| Compound | Case | Theory | Remark | Result |
|---|---|---|---|---|
| [Pt(OH)4(H2O)2](aq) + H⁺(aq) + Cl⁻(aq) = [PtCl(OH)3(H2O)2](aq) + H2O | - | ωB97M-V/SMD//B3LYP-D4 with 12 explicit outer waters | not checked against measurements, and ωB97M-V/SMD's mean absolute error on binding constants is 1.8 log units | log10 of the equilibrium constant at 25 °C 6.5; standard Gibbs energy of reaction at 25 °C -37.1 kJ/mol |
| ligand exchange between [VO(O2)(OH)2]⁻ and H2O2 yielding [VO(O2)2(H2O)]⁻ and H2O in aqueous solution | ligand, in any protonation state: peroxide | PBE0-D3(BJ)/SMD//B3LYP-D4 with 12 explicit outer waters | not checked against measurements, and ωB97M-V/SMD's mean absolute error on binding constants is 1.8 log units | log10 of the equilibrium constant at 25 °C 9.4 |
| conversion of [MoO(OH)3(H2O)] to [MoO(NH3)(OH)3(H2O)] by uptake of one NH3 molecule in water | - | ωB97M-V/SMD//B3LYP-D4 with no outer waters | not checked against measurements, and ωB97M-V/SMD's mean absolute error on binding constants is 8.1 log units | log10 of the equilibrium constant at 25 °C 3.9; standard Gibbs energy of reaction at 25 °C -22.0 kJ/mol |
| formation of [SnCl2(OH)4]²⁻ from [SnCl(OH)5]²⁻, Cl⁻ and H⁺ in aqueous solution with release of H2O | - | ωB97M-V/SMD//B3LYP-D4 with 12 explicit outer waters plus a DLPNO-CCSD(T) correction found without them | not checked against measurements, and ωB97M-V/SMD's mean absolute error on binding constants is 1.8 log units | log10 of the equilibrium constant at 25 °C 4.6 |
| reaction [Ti(OH)4(H2O)2] + C6H8O7 ⇌ [Ti(C6H5O7)(OH)(H2O)2] + 3 H2O in aqueous solution | ligand, in any protonation state: citrate | LC-ωPBE-D3(BJ)/SMD//B3LYP-D4 with no outer waters | not checked against measurements, and ωB97M-V/SMD's mean absolute error on binding constants is 8.1 log units | log10 of the equilibrium constant at 25 °C 15.0 |
| reaction [Ti(OH)4(H2O)2] + C4H6O5 ⇌ [Ti(C4H3O5)(OH)(H2O)2] + 3 H2O in aqueous solution | ligand, in any protonation state: L-malate | ωB97M-V/SMD//B3LYP-D4 with 12 explicit outer waters | not checked against measurements, and ωB97M-V/SMD's mean absolute error on binding constants is 1.8 log units | log10 of the equilibrium constant at 25 °C 9.4; standard Gibbs energy of reaction at 25 °C -53.7 kJ/mol |
| ligand exchange between [SnF5(OH)]²⁻ and HF in water (yielding [SnF6]²⁻ + H2O) | - | ωB97M-V/SMD//B3LYP-D4 with 12 explicit outer waters plus a DLPNO-CCSD(T) correction found without them | not checked against measurements, and ωB97M-V/SMD's mean absolute error on binding constants is 1.8 log units | log10 of the equilibrium constant at 25 °C 2.8 |
| conversion of [SiF(OH)3] to [SiF2(OH)2(H2O)] by uptake of one HF molecule in water | - | ωB97M-V/SMD//B3LYP-D4 with 12 explicit outer waters | not checked against measurements, and ωB97M-V/SMD's mean absolute error on binding constants is 1.8 log units | log10 of the equilibrium constant at 25 °C 0.4; standard Gibbs energy of reaction at 25 °C -2.0 kJ/mol |
| aqueous equilibrium [AsO2(OH)2]⁻ + C6H6O2 ⇌ [As(C6H4O2)(OH)4]⁻ | ligand, in any protonation state: catecholate | LC-ωPBE-D3(BJ)/SMD//B3LYP-D4 with no outer waters | not checked against measurements, and ωB97M-V/SMD's mean absolute error on binding constants is 8.1 log units | log10 of the equilibrium constant at 25 °C -0.6 |
| [ZrCl3(OH)(H2O)2](aq) + H⁺(aq) + Cl⁻(aq) = [ZrCl4(H2O)2](aq) + H2O | - | PBE0-D3(BJ)/SMD//B3LYP-D4 with 12 explicit outer waters | not checked against measurements, and ωB97M-V/SMD's mean absolute error on binding constants is 1.8 log units | log10 of the equilibrium constant at 25 °C -5.4 |
| ligand exchange between [Hf(OH)6]²⁻ and HF in water (yielding [HfF(OH)5]²⁻ + H2O) | - | DLPNO-CCSD(T)/CBS//B3LYP-D4 plus ωB97M-V/SMD solvation with no outer waters | not checked against measurements, and ωB97M-V/SMD's mean absolute error on binding constants is 8.1 log units | log10 of the equilibrium constant at 25 °C 13.7 |
| aqueous speciation reaction [ZrF(OH)3(H2O)2] + HF = [ZrF2(OH)2(H2O)2] + H2O | - | LC-ωPBE-D3(BJ)/SMD//B3LYP-D4 with no outer waters | not checked against measurements, and ωB97M-V/SMD's mean absolute error on binding constants is 8.1 log units | log10 of the equilibrium constant at 25 °C 11.9 |
| ligand exchange between [VO2(OH)2]⁻ and C6H6O2 yielding [VO2(C6H5O2)(OH)]⁻ and H2O in aqueous solution | ligand, in any protonation state: catecholate | ωB97M-V/SMD//B3LYP-D4 with 12 explicit outer waters plus a DLPNO-CCSD(T) correction found without them | not checked against measurements, and ωB97M-V/SMD's mean absolute error on binding constants is 1.8 log units; a large T1 diagnostic | log10 of the equilibrium constant at 25 °C 0.4 |
| ligand exchange between [WO4]²⁻ and H4SiO4 in water (yielding [WO3(H2SiO4)]²⁻ + H2O) | ligand, in any protonation state: silicate | LC-ωPBE-D3(BJ)/SMD//B3LYP-D4 with no outer waters | not checked against measurements, and ωB97M-V/SMD's mean absolute error on binding constants is 8.1 log units | log10 of the equilibrium constant at 25 °C -3.4 |
| aqueous speciation reaction [Ge(H2PO4)(OH)3(H2O)] + H3PO4 = [Ge(H2PO4)2(OH)2(H2O)] + H2O | ligand, in any protonation state: phosphate | r²SCAN-D4/SMD//B3LYP-D4 with no outer waters | not checked against measurements, and ωB97M-V/SMD's mean absolute error on binding constants is 8.1 log units | log10 of the equilibrium constant at 25 °C 1.2 |
| aqueous equilibrium [NbO(OH)4(H2O)]⁻ + C6H8O7 ⇌ [Nb(C6H5O7)(OH)3]⁻ + 3 H2O | ligand, in any protonation state: citrate | r²SCAN-D4/SMD//B3LYP-D4 with 12 explicit outer waters | not checked against measurements, and ωB97M-V/SMD's mean absolute error on binding constants is 1.8 log units | log10 of the equilibrium constant at 25 °C 11.0 |
| ligand exchange between [VO2(OH)2]⁻ and C2H4O2 yielding [VO2(C2H3O2)(OH)]⁻ and H2O in aqueous solution | ligand, in any protonation state: acetate | r²SCAN-D4/SMD//B3LYP-D4 with no outer waters | not checked against measurements, and ωB97M-V/SMD's mean absolute error on binding constants is 8.1 log units | log10 of the equilibrium constant at 25 °C -0.2 |
| ligand exchange between [MoO2(HPO4)(OH)(H2O)2]⁻ and H3PO4 yielding [MoO2(H2PO4)2(OH)(H2O)]⁻ and H2O in aqueous solution | ligand, in any protonation state: phosphate | ωB97M-V/SMD//B3LYP-D4 with 12 explicit outer waters | not checked against measurements, and ωB97M-V/SMD's mean absolute error on binding constants is 1.8 log units | log10 of the equilibrium constant at 25 °C 0.0; standard Gibbs energy of reaction at 25 °C -0.2 kJ/mol |
| formation of [WO2Cl2(OH)2]²⁻ from [WO2Cl(OH)3]²⁻, Cl⁻ and H⁺ in aqueous solution with release of H2O | - | LC-ωPBE-D3(BJ)/SMD//B3LYP-D4 with no outer waters and a literature proton hydration energy | not checked against measurements, and ωB97M-V/SMD's mean absolute error on binding constants is 8.1 log units | log10 of the equilibrium constant at 25 °C 12.3 |
| the aqueous equilibrium [Ge(C2O4)(OH)2(H2O)2] + C2H2O4 ⇌ [Ge(C2O4)2(H2O)2] + 2 H2O | ligand, in any protonation state: oxalate | ωB97M-V/SMD//B3LYP-D4 with 12 explicit outer waters | not checked against measurements, and ωB97M-V/SMD's mean absolute error on binding constants is 1.8 log units | log10 of the equilibrium constant at 25 °C 5.9; standard Gibbs energy of reaction at 25 °C -33.4 kJ/mol |
| aqueous complexation reaction [TiO(H2O)5]2+ + NH3 = [TiO(NH3)(H2O)4]2+ + H2O | - | ωB97M-V/SMD//B3LYP-D4 with no outer waters | not checked against measurements, and ωB97M-V/SMD's mean absolute error on binding constants is 8.1 log units | log10 of the equilibrium constant at 25 °C 5.3; standard Gibbs energy of reaction at 25 °C -30.4 kJ/mol |
| the aqueous equilibrium [Zr(C3H2O4)(OH)2(H2O)4] + C3H4O4 ⇌ [Zr(C3H2O4)2(H2O)4] + 2 H2O | ligand, in any protonation state: malonate | r²SCAN-D4/SMD//B3LYP-D4 with 12 explicit outer waters | not checked against measurements, and ωB97M-V/SMD's mean absolute error on binding constants is 1.8 log units | log10 of the equilibrium constant at 25 °C 7.1 |
| aqueous speciation reaction [MoO2(C2H3O2)(OH)(H2O)2] + C2H4O2 = [MoO2(C2H3O2)(C2H4O2)(OH)(H2O)] + H2O | ligand, in any protonation state: acetate | r²SCAN-D4/SMD//B3LYP-D4 with no outer waters | not checked against measurements, and ωB97M-V/SMD's mean absolute error on binding constants is 8.1 log units | log10 of the equilibrium constant at 25 °C -2.0 |
| aqueous equilibrium [AsO2(OH)2]⁻ + C2H5NO2 + H2O ⇌ [As(C2H4NO2)(OH)5]⁻ | ligand, in any protonation state: glycinate | DLPNO-CCSD(T)/CBS//B3LYP-D4 plus ωB97M-V/SMD solvation with no outer waters | not checked against measurements, and ωB97M-V/SMD's mean absolute error on binding constants is 8.1 log units | log10 of the equilibrium constant at 25 °C -14.5 |